Task: estimate the PBEsol on HSE06 geometries result for the boron–carbon complex (B(Si)–Cᵢ) in Si (charge 0, spin 1/2, about C2v symmetry, nucleus: Si with 4 Si at 2.35 to 2.36 Å, 5.41 Å from the atom with the most spin, mean of 4 alike) (remark: the isotropic part lacks core polarization).
Answer: Fermi-contact hyperfine coupling a for silicon-29 -14.0 MHz and b(²⁹Si) (A∥ = a + 2b) -0.94 MHz